First-principles data

At the r2SCAN level, a Si dangling bond (backed by two Si and one O) with Sb in place of the Si near the interface of SiO2 on Si0.75Ge0.25(001) strained to Si (0.8 Å into the Si0.75Ge0.25 from interface 2) (remark: one site in one model; not checked against measurements) shows a passivation reaction energy (negative if exothermic) exchanging atoms with rhombohedral Sb and Si (Fermi level at mid-gap of Si0.75Ge0.25) of 0.32 eV.